* a Ga dangling bond (backed by two As and one O) with added Cl near the interface of Al2O3 on cation-terminated In0.5Ga0.5As(001), 0.3 Å into the In0.5Ga0.5As from interface 2, the lower cation-terminated (001) face of In0.5Ga0.5As against Al2O3: HSE (remark: one site in one model; the site was built around H, so may be tight; a lower structure may be missing; the passivant also bonds to other atoms; not checked against measurements) passivation reaction energy relative to Cl2 molecules, with the Fermi level at In0.5Ga0.5As midgap (negative if exothermic) -1.64 eV, energy of passivation by HCl with release of 1/2 H2 (exothermic if negative), Fermi level at mid-gap of In0.5Ga0.5As -0.66 eV
* a Si dangling bond (backed by three Si) with added Cl near the interface of Al2O3 on Si(001), 0.6 Å into the Si from interface 2, the lower (001) face of Si against Al2O3: HSE (remark: one site in one model; the site was built around H, so may be tight; a lower structure may be missing; not checked against measurements) passivation reaction energy referenced to molecular Cl2 (E_F at Si mid-gap, negative = exothermic) -2.73 eV, passivation energy with HCl, releasing 1/2 H2 (negative if exothermic, Fermi level at Si midgap) -1.75 eV
* O vacancy plus Cl close to the interface between orthorhombic-phase Hf0.5Zr0.5O2(100) and amorphous Al2O3, 0.7 Å deep in a-Al2O3, measured from interface 1: HSE (remark: one site in one model; a lower structure may be missing; not checked against measurements) ΔE_pass vs. Cl2 molecules (exothermic < 0), E_F at midgap of o-Hf0.5Zr0.5O2 0.04 eV, passivation reaction energy (negative if exothermic) from HCl, releasing 1/2 H2 (Fermi level at mid-gap of orthorhombic Hf0.5Zr0.5O2) 1.02 eV
* an O vacancy with added Cl near the interface of amorphous HfO2 on amorphous InGaZnO4, 5.7 Å into the amorphous HfO2 from interface 1: r²SCAN (remark: one site in one model; a lower structure may be missing; includes a wider rearrangement of the stack; not checked against measurements) reaction energy for defect passivation using Cl2 molecules as source or sink of atoms, Fermi level at the middle of the amorphous InGaZnO4 band gap (exothermic negative) -0.09 eV, E_reaction (passivation by HCl, −1/2 H2) at E_F = E_midgap of a-InGaZnO4, negative for exothermic 0.88 eV
* Si dangling bond (backed by three O) with added Cl near the interface of SiO2 on Si0.75Ge0.25(001) strained to Si, 3.6 Å deep in a-SiO2, measured from interface 2: HISS (remark: one site in one model; the site was built around H, so may be tight; a lower structure may be missing; not checked against measurements) passivation reaction energy relative to Cl2 molecules, with the Fermi level at Si0.75Ge0.25 midgap (negative if exothermic) -3.74 eV, energy of passivation by HCl with release of 1/2 H2 (exothermic if negative), Fermi level at mid-gap of Si0.75Ge0.25 -2.72 eV
* O vacancy–Cl complex in the interface region of SiO2 on Si(001), model no. 2, in the silicon, 0.8 Å away from interface 1: r²SCAN (remark: one site in one model; not checked against measurements) passivation reaction energy referenced to molecular Cl2 (E_F at Si mid-gap, negative = exothermic) -0.70 eV, passivation energy with HCl, releasing 1/2 H2 (negative if exothermic, Fermi level at Si midgap) 0.27 eV